crystal & system & method & remark & result \\
\hline
amorphous In-Zn mixed oxide with a molar In-to-Zn ratio of 2:1 & Zn atom (bonded to 3 O; to 4 O without the defect; 2.56 Å from the defect) at an O vacancy (charge 0; the missing O was bonded to 2 In and 2 Zn; nearest metals In at 1.7 Å, Zn at 2.2 Å, In at 2.4 Å, Zn at 2.6 Å and Zn at 3.3 Å) & r2SCAN meta-GGA & such values missed their lab check; a learned potential made the glass & ⁶⁷Zn NQCC (C_Q) 53.9 MHz; electric field gradient asymmetry parameter 0.30 \\
amorphous InGaZnO4 of low density (5.53 g/cm³) & Zn atom (bonded to 4 O; 3.14 Å from the defect) at interstitial H (charge -1; as H on metal; nearest metals Zn at 1.6 Å, Ga at 2.0 Å, Zn at 3.0 Å, Zn at 3.1 Å and In at 3.2 Å) & r2SCAN meta-GGA & such values missed their lab check; a learned potential made the glass; usually not the lowest form at this charge & ⁶⁷Zn NQCC (C_Q) 29.0 MHz; electric field gradient asymmetry parameter 0.55 \\
amorphous In-Ga-Zn oxide (In:Ga:Zn = 2:1:1) & Zn atom (bonded to 5 O; 3.45 Å from the defect) at interstitial H (charge -1; as H on metal; nearest metals Zn at 1.6 Å, Ga at 1.8 Å, In at 3.0 Å, In at 3.2 Å and Zn at 3.3 Å) & r2SCAN meta-GGA & such values missed their lab check; a learned potential made the glass; usually not the lowest form at this charge & ⁶⁷Zn NQCC (C_Q) -23.6 MHz; electric field gradient asymmetry parameter 0.35 \\
amorphous In-Ga-Zn-O (In:Ga:Zn = 1:1:4) & Zn atom (bonded to 4 O and 1 H; to 4 O without the defect; 1.89 Å from the defect) at an O vacancy holding two H (charge +2; as one H on metal and a hydroxyl; the missing O was bonded to 2 Ga and 1 Zn; nearest metals Ga at 1.8 Å, Zn at 1.9 Å, Ga at 2.0 Å, Ga at 3.2 Å and Ga at 3.4 Å) & HSE06 on r²SCAN geometries & such values missed their lab check; a learned potential made the glass & ⁶⁷Zn NQCC (C_Q) -17.5 MHz \\
amorphous Ga-Zn mixed oxide with a molar Ga-to-Zn ratio of 1:5 & Zn atom (bonded to 4 O; 2.49 Å from the defect) at an O vacancy holding two H (charge +2; as one H on metal and a hydroxyl; the missing O was bonded to 4 Zn; nearest metals Zn at 2.1 Å, Zn at 2.2 Å, Zn at 2.3 Å, Zn at 2.8 Å and Zn at 3.7 Å) & HSE06 on r²SCAN geometries & such values missed their lab check; a learned potential made the glass & ⁶⁷Zn NQCC (C_Q) -16.0 MHz \\
amorphous In-Ga-Zn-O (In:Ga:Zn = 2:1:2) & Zn atom (bonded to 5 O at 1.97 to 2.20 Å), pristine, quenched model 1 & r2SCAN meta-GGA & such values missed their lab check; a learned potential made the glass; the sign means little, as η is near 1 & ⁶⁷Zn NQCC (C_Q) 22.9 MHz; electric field gradient asymmetry parameter 0.98 \\
amorphous Ga-Zn mixed oxide with a molar Ga-to-Zn ratio of 1:2 & Zn atom (bonded to 4 O; 3.66 Å from the defect) at interstitial H (charge +1; as a hydroxyl; nearest metals Zn at 2.5 Å, Zn at 2.7 Å, Zn at 2.8 Å, Ga at 2.8 Å and Ga at 3.1 Å) & HSE06 on r²SCAN geometries & such values missed their lab check; a learned potential made the glass; includes a lasting rearrangement of the glass & ⁶⁷Zn NQCC (C_Q) -18.2 MHz \\
amorphous In-Ga-Zn-O (In:Ga:Zn = 1:3:6) & Zn atom (bonded to 3 O; to 4 O without the defect; 2.12 Å from the defect) at an O vacancy (charge 0; the missing O was bonded to 2 Ga and 2 Zn; nearest metals Ga at 1.4 Å, Ga at 1.6 Å, Zn at 2.1 Å, Zn at 2.5 Å and Zn at 3.3 Å) & HSE06 on r²SCAN geometries & such values missed their lab check; a learned potential made the glass & ⁶⁷Zn NQCC (C_Q) 35.9 MHz \\
amorphous In-Ga-Zn-O (In:Ga:Zn = 4:2:3) & Zn atom (bonded to 4 O; 3.06 Å from the defect) at an O vacancy (charge +2; the missing O was bonded to 3 In; nearest metals In at 2.3 Å, In at 2.4 Å, In at 2.7 Å, Ga at 3.0 Å and Zn at 3.1 Å) & LAK on r²SCAN geometries & such values missed their lab check; a learned potential made the glass; includes a lasting rearrangement of the glass & ⁶⁷Zn NQCC (C_Q) 23.3 MHz \\
amorphous In-Zn mixed oxide with a molar In-to-Zn ratio of 1:5 & Zn atom (bonded to 4 O; 2.62 Å from the defect) at interstitial H (charge -1; as a hydroxyl; nearest metals Zn at 2.4 Å, Zn at 2.5 Å, Zn at 2.5 Å, Zn at 2.6 Å and Zn at 2.7 Å) & LAK on r²SCAN geometries & such values missed their lab check; a learned potential made the glass; metals trap two of the electrons, and in HSE06 such forms are almost never as stable as charge +1; includes a lasting rearrangement of the glass; the sign means little, as η is near 1 & ⁶⁷Zn NQCC (C_Q) -12.9 MHz \\
amorphous In-Ga-Zn-O (In:Ga:Zn = 2:1:3) & Zn atom (bonded to 4 O at 1.93 to 2.00 Å), pristine, quenched model 2 & HSE06 on r²SCAN geometries & such values missed their lab check; a learned potential made the glass & ⁶⁷Zn NQCC (C_Q) 24.0 MHz \\
amorphous In-Ga-Zn-O (In:Ga:Zn = 1:1:2) & Zn atom (bonded to 4 O at 1.97 to 2.04 Å), pristine, quenched model 4 & r²SCAN with semicore states & such values missed their lab check; a learned potential made the glass & ⁶⁷Zn NQCC (C_Q) 29.3 MHz \\